r2SCAN+rVV10 run on HfRu₂Te₆ (P2₁/c, No. 14) finished: E_f = -0.5 eV/atom
r²SCAN run on Mn₂NiCu₂ (P4₂/m, No. 84) finished: shear modulus of elasticity = 62 GPa, Young's modulus = 160 GPa
r2SCAN+rVV10 run on Y2SbO5 (P21/m) finished: E_f = -3.1 eV/atom
PBEsol+DMFT at 600 K with a fixed double counting, paramagnetic run on NbCr₂GaC₂ (P6₃/mmc, No. 194), double counting: fixed, bands: pbesol, kelvin: 600 finished: band gap of the paramagnetic state from DMFT = 0.0 eV, m*/m_band (DMFT) = 2.28, Sommerfeld coefficient γ per formula unit from DMFT = 37.3 mJ/(mol K²), maximum single-axis long-lived local moment of the paramagnetic phase from DMFT = 1.13 μ_B, maximum DMFT instantaneous local moment √⟨m_z²⟩ = 2.23 μ_B
r²SCAN run on D019 Mn₃Ge, (303̄1) facet finished: surface energy σ = 1.3 J m-2
r²SCAN run on HfAl₄GeSb (P4/nmm, No. 129) finished: E_f = -0.1 eV/atom
r²SCAN run on Sc₂MoO₆ (Pbcn, No. 60), spin polarization neglected finished: density = 4.53 g/cc, cohesive energy (E_coh) = 6.48 eV/atom
r2SCAN+rVV10 run on Al₃SbO₆ (C2/m, No. 12) finished: density = 4.31 g/cc, E_hull (compound itself excluded from the hull) = 30 meV per atom, cohesive energy (E_coh) = 5.98 eV/atom